Within r2SCAN+rVV10, Ta3SIBr6 in P3m1 is found to have a hole mass (in the ab plane) of 6.0 m_e and a hole mass (along c) of 7.2 m_e.
Within r2SCAN+rVV10, K2NpSbSe4 in P2/m is found to have a hole mass (along b) of 0.32 m_e and a hole mass (at 7° from [101]) of 15 m_e.
Within r²SCAN, TaVO5 in Pnma is found to have a hole mass (along b) of 1.2 m_e, a hole mass (along c) of 5.2 m_e and a hole mass (along a) of 21 m_e.
Within r²SCAN, Cs3Ag2PdF9 in P-3m1 is found to have a hole mass (in the ab plane) of 0.79 m_e and a hole mass (along c) of 0.54 m_e.
Within r2SCAN+rVV10, C15H12ClN3O in P-1 is found to have a hole mass (at 26° from the normal to the bc plane) of 9.9 m_e, a hole mass (at 6° from [10−1]) of 17 m_e and a hole mass (at 5° from the normal to the ac plane) of 41 m_e.
RbAuF2 in P63/mmc was studied in r²SCAN, where its hole mass (in the ab plane) equals 2.2 m_e.
Within r2SCAN+U+rVV10, ZrVI6 in P-31m is found to have a hole mass (in the ab plane) of 10 m_e and a hole mass (along c) of 4.6 m_e.
Gd(SO4)F in Pnma was studied in r²SCAN, where its hole mass (along a) equals 5.6 m_e, its hole mass (along c) equals 12 m_e and its hole mass (along b) equals 16 m_e.
Within r²SCAN, SrGeWO6 in P312 is found to have a hole mass (in the ab plane) of 7.3 m_e and a hole mass (along c) of 3.6 m_e.
GdTi2O5 in Pbam was studied in r2SCAN+U, where its hole mass (along c) equals 1.9 m_e.
Within r²SCAN, NaSr2CmTi4O12 in P-42m is found to have a hole mass (in the ab plane) of 4.5 m_e and a hole mass (along c) of 1.8 m_e.
Ba3MoO6 in C2/m was studied in r²SCAN, where its hole mass (at 4° from the normal to the bc plane) equals 1.6 m_e, its hole mass (at 4° from c) equals 1.8 m_e and its hole mass (along b) equals 3.0 m_e.
Within r2SCAN+U, Sr6Co3ScO12 in P1 is found to have a hole mass (at 6° from the normal to the ab plane) of 5.8 m_e and a hole mass (at 5° from b) of 11 m_e.
Cs5AuBr4 in I4/mmm was studied in r2SCAN+rVV10, where its hole mass (in the ab plane) equals 0.67 m_e.
Within r²SCAN, alluaudite-like Na3In2(PO4)3 is found to have a hole mass (at 4° from a) of 8.4 m_e, a hole mass (along b) of 9.5 m_e and a hole mass (at 4° from the normal to the ab plane) of 11 m_e.
BaAu2Se2 in I41/amd was studied in r2SCAN+rVV10, where its hole mass (in the ab plane) equals 0.58 m_e and its hole mass (along c) equals 1.2 m_e.
Within r2SCAN+rVV10, C20H19N in P-1 is found to have a hole mass (at 17° from [110]) of 3.0 m_e.
Within r²SCAN, ZnCm6Si2S14 in P3 is found to have a hole mass (in the ab plane) of 4.6 m_e and a hole mass (along c) of 2.6 m_e.
Ca2LaCu2GaO7 in P1 was studied in r²SCAN, where its hole mass (along b) equals 0.30 m_e and its hole mass (along a) equals 0.54 m_e.
Within r2SCAN+rVV10, C12H12CuN2O6 in Cc is found to have a hole mass (along a) of 19 m_e.
Sm2(Se2O5)2(SeO3) in P21/c was studied in r2SCAN+rVV10, where its hole mass (at 4° from a) equals 5.1 m_e, its hole mass (along b) equals 5.5 m_e and its hole mass (at 4° from the normal to the ab plane) equals 12 m_e.
ZnN4H8Te in P21 was studied in r2SCAN+rVV10, where its hole mass (along b) equals 3.4 m_e, its hole mass (at 14° from [101]) equals 6.9 m_e and its hole mass (at 15° from [10−1]) equals 7.4 m_e.
Li3DySe3 in R-3 was studied in r²SCAN, where its hole mass (in the ab plane) equals 1.8 m_e and its hole mass (along c) equals 0.32 m_e.
Within r2SCAN+rVV10, C6H4Br2 in P21/c is found to have a hole mass (at 25° from [101]) of 1.7 m_e, a hole mass (along b) of 9.6 m_e and a hole mass (at 32° from a) of 14 m_e.